1. the gas-phase addition Mo((CH3)3CN)2Cl2 + N2H4 → Mo((CH3)3CNH)((CH3)3CN)(NH2NH)Cl2: ωB97X-D3(BJ) H-N distance (broken bond, in the product) 3.55 Å, H-N Mayer bond order (broken bond, in the product) 0.00, Mo-N distance (new bond in the product) 2.04 Å, Mo-N Mayer bond order (new bond in the product) 1.47, H-N distance (new bond in the product) 1.02 Å, H-N Mayer bond order (new bond in the product) 0.93
2. amorphous HfO2 with a surface OH density of 6.7 nm⁻², band of the bend of OH bonded to two Hf (the 4th highest in wavenumber of 6 such; 2 modes per cell), cell covering 1.2 square nanometres: rev-vdW-DF2 (remark: not checked against measurements; one small patch, and a learned potential made the glass) infrared intensity (per cell, field normal to the surface) 26 km/mol
3. an extra Rh atom in amorphous As2Se3, charge +3, mean over cells' lowest sites: r2SCAN (remark: a learned potential made the glass; the guest binds to a flaw of the glass in some cells) Bader charge of Rh 0.18 e, net spin moment 0.0 μB
4. the gas-phase dissociative ionization e⁻ + ScCl2(SMe) → ScCl2 + SMe⁺ (rearranged) + 2 e⁻: CCSD(T)//ωB97X-D3(BJ) (remark: not checked against measurements) thermochemical threshold energy at 0 K 11.90 eV